- TaNbMoP$_3$ (space group Amm2), [100] axis strained uniaxially by +2%: PET-MAD-S 1.6 (machine-learned potential) energy difference ΔE with respect to the unstrained lattice 5.719 meV atom⁻¹, applied uniaxial stress (σ > 0 for tension) 6.105 GPa
- Ni$_4$Si$_3$Ge (space group Pm), [100] axis strained uniaxially by +3%: GFN1-xTB (tight binding) (remark: doubtful: it relaxed to a cell whose proportions differ from the given one's by over 8%) energy difference ΔE with respect to the unstrained lattice 2.773 meV atom⁻¹, applied uniaxial stress (σ > 0 for tension) 1.859 GPa
- Pt$_6$AgZn (space group P4/mmm), [100] axis strained uniaxially by +1%: PET-OMAD-S (machine-learned potential) energy difference ΔE with respect to the unstrained lattice 0.530 meV atom⁻¹, applied uniaxial stress (σ > 0 for tension) 1.146 GPa
- CaCoSi2O6 (space group C2/c), +2% uniaxial strain along [010]: rigid-ion Morse (force field) energy difference ΔE with respect to the unstrained lattice 1.768 meV atom⁻¹, applied uniaxial stress (σ > 0 for tension) 2.489 GPa
- PtNiCu$_6$ (space group P4/mmm), biaxially strained by +4.5% in the (001) plane: EAM (force field) energy difference ΔE with respect to the unstrained lattice 15.53 meV atom⁻¹, average of the two in-plane principal stresses (tension taken as positive) 3.865 GPa
- In$_3$AlAs$_4$ (space group R3m), biaxially strained by -1.6% in the (0001) plane: PBE+D3(BJ) energy difference ΔE with respect to the unstrained lattice 5.277 meV atom⁻¹, average of the two in-plane principal stresses (tension taken as positive) -1.996 GPa
- HfTiO4 (space group Pmmm), +1% biaxial strain in the (001) plane: PET-MAD-S 1.6 (machine-learned potential) energy difference ΔE with respect to the unstrained lattice 4.157 meV atom⁻¹, average of the two in-plane principal stresses (tension taken as positive) 5.670 GPa
- TiVO$_3$ (space group R$\bar{3}$), biaxially strained by +1% in the (11$\bar{2}$0) plane: PET-OMat-S (machine-learned potential) energy difference ΔE with respect to the unstrained lattice 1.630 meV atom⁻¹, average of the two in-plane principal stresses (tension taken as positive) 2.391 GPa
- NbP (space group I41md), -1% biaxial strain in the (001) plane: MS2 energy difference ΔE with respect to the unstrained lattice 4.086 meV atom⁻¹, average of the two in-plane principal stresses (tension taken as positive) -3.841 GPa
- ZrVSiGe (space group Pmm2), biaxially strained by +1.2% in the (001) plane: MACE-MPA-0 (machine-learned potential) (remark: doubtful: it relaxed to a cell whose proportions differ from the given one's by over 8%) energy difference ΔE with respect to the unstrained lattice 2.695 meV atom⁻¹, average of the two in-plane principal stresses (tension taken as positive) 2.127 GPa
- TaNb$_2$TiCo$_8$ (space group P3m1), [0001] axis strained uniaxially by +0.5%: PET-OMat-S (machine-learned potential) energy difference ΔE with respect to the unstrained lattice 0.287 meV atom⁻¹, applied uniaxial stress (σ > 0 for tension) 1.413 GPa
- SnGe$_6$C (space group P3m1), [0001] axis strained uniaxially by +2%: PET-MAD-S 1.6 (machine-learned potential) energy difference ΔE with respect to the unstrained lattice 4.107 meV atom⁻¹, applied uniaxial stress (σ > 0 for tension) 3.030 GPa